Calculated properties

PET-MAD-S 1.6 (machine-learned potential) run on ScGeTe [P4/nmm] (remark: without LO-TO splitting) finished: highest phonon wavenumber at q = 0 (without LO–TO splitting) = 201 cm-1